FePdSi<sub>2</sub>Y (space group I-4m2), neutral vacancy on the Pd sublattice, 25-atom simulation cell
functional: hybrid DFT (HSE06)
density of electronic states g(E) within roughly 0.4 eV on either side of the Fermi level: 0.298 states/eV per atom

AgPt<sub>3</sub> (space group C2/m), neutral Pt antisite on the Ag site, 36-atom simulation cell
functional: DFT (r2SCAN)
density of electronic states g(E) within roughly 0.4 eV on either side of the Fermi level: 1.040 states/eV per atom

AgAu<sub>4</sub>In<sub>4</sub>Ni<sub>7</sub> (space group P-43m)
functional: DFT (r2SCAN)
density of electronic states g(E) within roughly 0.4 eV on either side of the Fermi level: 0.579 states/eV per atom

GeLa<sub>2</sub>Rh (space group Amm2), neutral vacancy on the Rh sublattice, 24-atom simulation cell
functional: DFT (r2SCAN)
density of electronic states g(E) within roughly 0.4 eV on either side of the Fermi level: 0.706 states/eV per atom